Simulation summary

r²SCAN run on amorphous phase of InGaZnO₄ (3 K/ps quench), O atom (bonded to 1 In and 2 Ga; 2.77 Å from the defect) at interstitial H (charge -1; as a hydroxyl; nearest metals Ga at 2.3 Å, Ga at 2.5 Å, In at 2.7 Å, In at 2.9 Å and Ga at 2.9 Å) (remark: such values missed their lab check; a learned potential made the glass; it may ionize in a larger cell; metals trap two of the electrons, and in HSE06 such forms are almost never as stable as charge +1; includes a lasting rearrangement of the glass) finished: quadrupole coupling C_Q of ¹⁷O = 5.73 MHz, field-gradient asymmetry η = 0.45